Simulation summary

r²SCAN ΔSCF on r²SCAN+rVV10 geometries run on α-cristobalite SiO₂ (101) with silanol number α_OH = 4.9 nm⁻² (single silanols), N atom (in C6H18N3Si; bonded to 2 C and Si; one of 2 alike) of the adsorbed product of the step O-H* + SiH(NMe2)3 → O-Si(NMe2)3* + H2, adsorption density 0.61 nm⁻² (remark: not checked against measurements; the product may have lower forms) finished: ΔBE(N 1s) vs. N bonded to 2 C and Si in SiH(NMe2)3(g) = 0.23 eV, initial-state component of the N 1s chemical shift with respect to N with one Si and 2 C neighbours in tris(dimethylamino)silane vapour = 0.72 eV, final-state (screening) part of the N 1s shift (relative to N bonded to 2 C and Si in gaseous SiH(NMe2)3) = -0.49 eV
HSE06 ΔSCF on r²SCAN+rVV10 geometries run on hydroxylated m-ZrO₂(1̄11) at a bridging OH coverage of 4.5 nm⁻², N atom (in C4H13N2OZr; bonded to 2 C and Zr) of the adsorbed product of the step O-Zr(NMe2)3* + H2O → O-Zr(NMe2)2(OH)* + HNMe2 (earlier: Zr(NMe2)4 binds at O-H and loses NMe2 as HNMe2), adsorption density 0.75 nm⁻² (remark: not checked against measurements; the product may have lower forms) finished: N 1s binding energy shift with respect to N bound to 2 C and one Zr in gas-phase TDMAZr = -0.48 eV
HSE06 ΔSCF run on Si4O5N2 on Si(001), N atom (bonded to 3 Si at 1.74 to 1.79 Å; 2.6 Å from the defect's centre; 0.3 Å into the amorphous Si4O5N2 from the interface) at an O vacancy (charge 0; 2.7 Å into the amorphous Si4O5N2 from the interface) in a stack (remark: atoms' shifts narrowly missed their lab check; one small model of the interface) finished: N 1s chemical shift from the average binding energy in the bulk-like region of the amorphous Si₄O₅N₂ in the absence of the defect = -0.68 eV
RPBE ΔSCF on r²SCAN+rVV10 geometries run on structurally distorted (100)-oriented cubic TaN with a bare surface, N atom (bonded to 2 C and Hf, and to Ta of the surface; one of 3 alike) of intact adsorbed HfCp(NMe2)3, adsorption density 0.65 nm⁻² (remark: not checked against measurements; the thin slab distorts; the surface is metastable, as it has a lower form; the slab is probably too thin, so it may be 0.4 eV off; a bond of the surface opens) finished: N 1s core-level shift (CLS) referenced to N with 2 C and one Hf as bonded neighbors in the free CpHf(NMe2)3 molecule, corrected by adding the work function of the adsorbate-free surface = -0.72 eV
RPBE ΔSCF on r²SCAN+rVV10 geometries run on bare NiAl (110) substrate, N atom (bonded to 3 C, and to Al of the surface) of intact adsorbed NMe3, adsorption density 1.08 nm⁻² (remark: not checked against measurements; the hole is probably overscreened in this small cell) finished: core-level N 1s binding-energy shift (relative to N bonded to 3 C in gaseous NMe3, after adding the adsorbate-free surface's work function) = 0.36 eV
HSE06 ΔSCF on r²SCAN+rVV10 geometries run on amorphous Al₂O₃ with 7.2 OH groups/nm², N atom (bonded to 2 H and N, and to Al of the surface) of intact adsorbed N2H4, adsorption density 0.90 nm⁻² (remark: not checked against measurements; one small patch, and a learned potential made the glass; the surface is metastable, as it has a lower form) finished: N 1s core-electron binding energy shift (ΔCEBE) relative to N bound to 2 H and N in an isolated N₂H₄ molecule = 1.13 eV
RPBE ΔSCF on r²SCAN+rVV10 geometries run on (2×2)-O_hcp/Ru(0001) at θ_O = 0.25, N atom (bonded to 2 C and Ti; one of 2 alike) of intact adsorbed Ti(NMe2)4, adsorption density 0.99 nm⁻² (remark: not checked against measurements) finished: N 1s BE shift vs. N bonded to 2 C and Ti in Ti(NMe2)4(g) (adsorbate-free surface WF added) = 0.36 eV
r²SCAN ΔSCF on r²SCAN+rVV10 geometries run on hydroxylated monoclinic HfO₂(1̄11) surface (2.3 terminal OH/nm², 2.3 bridging OH/nm²), N atom (in C4H12NSi; bonded to 2 C and Si, and to Hf of the surface) of the adsorbed product of the step O-H* + SiMe2(NMe2)2 → O-SiMe2(NMe2)* + HNMe2, adsorption density 0.76 nm⁻² (remark: not checked against measurements; the product may have lower forms) finished: N 1s core-electron binding energy shift (ΔCEBE) from N with 2 C and one Si as bonded neighbors in an isolated Me2Si(NMe2)2 molecule = 0.34 eV, initial-state contribution to the N 1s core-level shift relative to N bonded to 2 C and Si in gas-phase SiMe2(NMe2)2 = 1.70 eV, core-hole screening component of the N 1s XPS chemical shift (relative to N with 2 C and one Si as bonded neighbors in SiMe2(NMe2)2 vapor) = -1.36 eV